formula; case; theory; remark; E_seg^FS, interstitial solute from bulk RuAl to the TiN fracture surface (negative = bound) [eV]
interstitial C segregated to the RuAl(110)/TiN(111) interface with Ti termination of the TiN; Γ = 1/1.64 atoms/nm², 13:21 interface supercell, twisted by 11.3°, TiN lattice strained 1.7% and -1.2%; r²SCAN; "not checked against measurements; an idealized interface, with no sites tried inside the TiN; the conductor would break within itself first"; -1.14